DFT results

When the reaction MoHCp(CO)* → MoCp(CO)* + H* on Mo(110) is calculated with optB88-vdW//rev-vdW-DF2 (remark: this method puts whole depositions too far uphill; close to its periodic image, so may depend on the cell's size), the reaction energy (each species adsorbed separately) is 0.27 eV.